First-principles data

| compound | symmetry | case | theory | remark | result |
|---|---|---|---|---|---|
| alpha-Al2O3 | R-3c | Hf on Al's site next to La on Al's site, charge +2, spin 1/2, about C1 symmetry, nucleus: O with 3 Al at 1.87 to 1.94 Å, 1 O at 2.08 Å and 1 La at 2.21 Å, 2.08 Å from the atom with the most spin | hybrid DFT (HSE06) | - | p-projected spin magnetization within the atom's PAW sphere 0.322 electrons |
| beta-gallium(III) oxide | C2/m, No. 12 | carbon-calcium pair (C_O–Ca_Ga), charge 0, spin 1/2, on the O site with 3 Ga at a mean 1.91 Å and the Ga site with 6 O at a mean 2.00 Å, about C1 symmetry, nucleus: O with 3 Ga at 1.84 to 1.91 Å, 2.93 Å from the atom with the most spin | hybrid DFT (HSE06) | - | p-projected spin magnetization within the atom's PAW sphere 0.019 electrons |
| cubic yttria | Ia-3, No. 206 | silicon-zirconium pair (Si_Y–Zr_Y), charge +1, spin 1/2, on the Y site with 6 O at a mean 2.28 Å and the Y site with 6 O at a mean 2.28 Å, about C1 symmetry, nucleus: O with 1 Zr at 2.19 Å and 3 Y at 2.25 to 2.34 Å, 2.19 Å from the atom with the most spin | hybrid DFT (HSE06) | this charge is never the stable one | p-projected spin magnetization within the atom's PAW sphere 0.008 electrons |
| aluminum nitride | - | beryllium-vacancy pair (Be_Al–V_N), charge +1, spin 1/2, about Cs symmetry, nucleus: N with 4 Al at 1.84 to 1.91 Å, 1.84 Å from the atom with the most spin, mean of 2 alike | hybrid DFT (HSE06) | - | p-projected spin magnetization within the atom's PAW sphere 0.019 electrons |
| ferroelectric orthorhombic hafnia | - | aluminum-yttrium pair (Al_Hf–Y_Hf), charge -1, spin 1/2, about C1 symmetry, nucleus: O with 1 Al at 1.99 Å, 2 Hf at 2.06 to 2.19 Å and 1 O at 2.28 Å, 2.28 Å from the atom with the most spin | hybrid DFT (HSE06) | this charge is never the stable one; the electron may be partly the host's own | p-projected spin magnetization within the atom's PAW sphere 0.224 electrons |
| tetragonal SrTiO3 | I4/mcm | Mg on Ti's site next to interstitial H, charge 0, spin 1/2, about C1 symmetry, nucleus: Ti with 6 O at 1.85 to 2.08 Å, 2.02 Å from the atom with the most spin | hybrid DFT (HSE06) | this charge is never the stable one; some of the distortion may be the host's own | p-projected spin magnetization within the atom's PAW sphere -0.004 electrons; atomic d spin population ρd (PAW sphere) -0.030 electrons |
| monoclinic zirconium dioxide | - | manganese-for-zirconium substitution (Mn_Zr), charge 0, spin 3/2, about C1 symmetry, nucleus: O with 1 Mn at 2.03 Å and 3 Zr at 2.18 to 2.29 Å, 2.03 Å from the atom with the most spin | hybrid DFT (HSE06) | - | p-projected spin magnetization within the atom's PAW sphere -0.027 electrons |
| tetragonal germania | - | fluorine-nitrogen pair (F_O–N_O), charge +1, spin 1/2, about C2v symmetry, nucleus: N with 3 Ge at 1.89 to 1.97 Å, part of the defect and with the most spin | hybrid DFT (HSE06) | - | p-projected spin magnetization within the atom's PAW sphere 0.591 electrons |